- cubic indium oxide, gallium–nitrogen defect pair (Ga_In–N_O), charge 0, spin 1/2, on the In site with 6 O at a mean 2.19 Å, about C1 symmetry, nucleus: In with 6 O at 2.13 to 2.23 Å, 4.19 Å from the atom with the most spin: PBEsol on HSE06 geometries (remark: the isotropic part lacks core polarization) isotropic ¹¹⁵In hyperfine coupling a -14.5 MHz, axial ¹¹⁵In hyperfine coupling b (A∥ = a + 2b) 1.02 MHz